Simulation summary

r2SCAN+rVV10 predicts that a film of HfSe$_{2}$(0001) on MgAl$_{2}$Se$_{4}$(0001) has a work of separation (WoS) of 0.265 J m-2, a closest atomic contact across the interface of 3.88 Å and an interface dipole Δ of 0.0423 eV.